We ran r²SCAN on In2 N1 Rh6 [Fm-3m, No. 225] and found that its absorptive part of the interband relative permittivity at 0.5 eV is 35, its absorptive part of the interband relative permittivity at 0.75 eV is 38, its absorptive part of the interband relative permittivity at 1 eV is 40, its absorptive part of the interband relative permittivity at 1.25 eV is 55, its absorptive part of the interband relative permittivity at 1.5 eV is 48 and its absorptive part of the interband relative permittivity at 2 eV is 21.
When Ti2Mn [I4/mmm] is calculated with r²SCAN, the Drude plasma frequency is 3.59 eV, the root mean square (RMS) electron velocity on the Fermi surface is 3.25 ×10⁵ m/s, the interconnect figure of merit ρλ is 14.0 ×10⁻¹⁶ Ω m², the minimum plasma energy ħω_p is 3.34 eV, the largest principal plasma frequency is 3.71 eV and the ρλ along the most favorable axis is 13.2 ×10⁻¹⁶ Ω m².
We ran r²SCAN on Ca2 Ni2 Sn3 [C2/m, No. 12] and found that its ħω_p (intraband, unscreened) is 4.15 eV, its lowest unscreened intraband plasma energy over electric-field directions is 3.78 eV, its ħω of the lowest plasmon is 13.21 eV, its fraction of incident sunlight absorbed by an opaque specimen is 45 %, its visible light transmittance of a 10 nm film is 28 % and its spectral width of the hyperbolic regime is 0.00 eV.
We ran r²SCAN on Cu3 F5 O1 [P-1, No. 2] and found that its principal component of the electric field gradient at the oxygen site is -16.4 ×10²¹ V/m², its EFG asymmetry parameter η at the O site is 0.26, its O quadrupolar coupling magnitude is 10.2 MHz and its highest nuclear quadrupole resonance frequency of oxygen is 3.01 MHz.
We ran HSE06 on Al1 Cr1 Li4 O6 [C2, No. 5] and found that its max abs(m) in Cr atomic spheres is 0.95 μB.
We ran r²SCAN on B2 O6 Pa1 Rb2 [R-3m, No. 166] and found that its formation energy is -2.82 eV atom⁻¹.
When Bi2 S9 Y4 [P-3c1, No. 165] is calculated with r²SCAN+rVV10, the atomic volume is 25.7 Å3/atom.
When skutterudite LaOs4P12 is calculated with r²SCAN, the volume-normalized absorption cross section of a small nanosphere in water (400–700 nm) is 5.0 μm²/μm³ and the volume-normalized absorption cross section of a small nanosphere in water (700–1350 nm) is 1.7 μm²/μm³.